First-principles data

diniobium nitride (P-31m, No. 162), Ir replacing Nb (Ir_{Nb}); PBEsol on r²SCAN geometries (remark: not checked against measurements); heat of solution of iridium (references: bulk Ir and bulk Nb) 2.73 eV
TiSi (Pnma), interstitial Cd; optB86b-vdW on r²SCAN geometries (remark: not checked against measurements; it pushes an atom of Si off its site); E_sol(Cd) vs. bulk Cd 5.59 eV
extra Ni atom in ordinary-density amorphous SiO₂ built by bond switching, charge state +1, EF at midgap, averaged over the lowest-energy site of each cell; r²SCAN+rVV10 on r²SCAN geometries (remark: not checked against measurements; the glass is a bond-switching model); E_sol vs. bulk Ni 2.35 eV; dissolution energy with respect to a free Ni atom -2.50 eV
interstitial W in amorphous Al₃O₃N, charge state +2, EF at midgap, averaged over the lowest-energy site of each cell; HSE06 on r²SCAN geometries (remark: not checked against measurements; a learned potential made the glass; the glass settled further in some cells); dissolution energy with respect to a free W atom -3.16 eV